Calculated properties

Mo/Cu(100) (single Mo adatom, 0.25 ML N); DFT (PBEsol) (remark: not checked against measurements; the adatom is metastable, as it's lower once it enters or rearranges the surface; the added element's arrangement is assumed); lowest hopping diffusion barrier: 1.393 eV
single cobalt atom on the (0001) face of ruthenium; RPBE (remark: the same calculation in r2SCAN+rVV10 missed its lab check on barriers); lowest hopping diffusion barrier: 0.250 eV